DFT results

crystal  case  functional  remark  result
Al(CH3CH(CH2)CH3)2(Me-amd)* → Al(CH3CH(CH2)CH3)2* + Me-amd* on the Al/Co-terminated CoAl(110) surface  Me-amd: N,N'-dimethylacetamidinate  rev-vdW-DF2  this method missed its lab check; the program warned about an electronic state  barrier height from the adsorbed reactant to the transition state 0.14 eV
trisilylamine adsorbed on θ-TaN(0001), with a full layer of NH in the places of the next N  molecular adsorption, coverage 1.12 nm⁻²  r²SCAN+rVV10  an idealized termination  E_def(surface) 0.00 eV; E_def(adsorbate) 0.05 eV; adsorbate-slab interaction energy, excluding deformation energies -0.59 eV; nonlocal dispersion component of E_ads -0.44 eV
surface reaction MoOCl4* + H* → MoOCl3* + HCl* on the Si-terminated (112) surface of tetragonal MoSi2  -  r²SCAN+rVV10//rev-vdW-DF2  this method puts whole depositions too far uphill; the surface itself rearranges  ΔE of reaction with adsorbates at infinite separation 0.45 eV
the reaction Al(N(CH3)2)3* + IrF6* → Al(N(CH3)2)3F* + IrF5* on Al/Ir-terminated IrAl(110)  -  optB88-vdW//rev-vdW-DF2  this method puts whole depositions too far uphill; the surface itself rearranges  ΔE of reaction with adsorbates at infinite separation -2.44 eV